Simulation summary

When the reaction Rh(CH2CHCHCH2)(Cp)* → Rh(CH2CHCCH2)(Cp)* + H* on Rh(111) precovered with 12.7 H per nm² (1.57 nm² cell) is calculated with optB88-vdW//rev-vdW-DF2 (remark: the same calculation in rev-vdW-DF2 missed its lab check on clean surfaces' barriers; an adsorbate's ring lies on the surface, and has nearly left its metal; an adsorbed state may be short-lived; the barrier may be too high, as the path starts above the reactants' lowest state), the activation energy (E_a) relative to the adsorbed reactant state is 1.70 eV.

We ran rev-vdW-DF2 on MoO₂I₂* → MoOI₂* + O* on Mo(321) precovered with 12.6 NH/nm² (1.11 nm² surface supercell) (remark: this method missed its lab check on clean surfaces' barriers; it may split as it lands; the barrier may be too high, as the path starts above the reactants' lowest state; the layer rearranges into a higher form than its reference, and a lower one may exist) and found that its activation energy (E_a) relative to the adsorbed reactant state is 1.04 eV.

When the reaction IrF6* → IrF5* + F* on Ir(211) precovered with 7.3 CO per nm² (1.09 nm² cell) is calculated with optB88-vdW//rev-vdW-DF2 (remark: the same calculation in rev-vdW-DF2 missed its lab check on clean surfaces' barriers; the layer has a lower arrangement that the search missed; the barrier may be too high, as the path starts above the reactants' lowest state; the layer rearranges into a higher form than its reference, and a lower one may exist), the activation energy (E_a) relative to the adsorbed reactant state is 0.72 eV.

When the reaction Ni(Me-amd)2* → Ni(Me-amd)* + Me-amd* on Ni/Si-terminated NiSi(111) precovered with 2.6 H per nm² (1.54 nm² cell, Me-amd: N,N'-dimethylacetamidinate) is calculated with optB88-vdW//rev-vdW-DF2 (remark: the same calculation in rev-vdW-DF2 missed its lab check on clean surfaces' barriers; the saddle has no imaginary mode on a rigid slab), the activation energy (E_a) relative to the adsorbed reactant state is 0.32 eV, the transition-state energy referenced to the vapor-phase reactant is -4.28 eV and the change in transition-state energy from the clean surface, with both energies relative to the gas is 0.47 eV.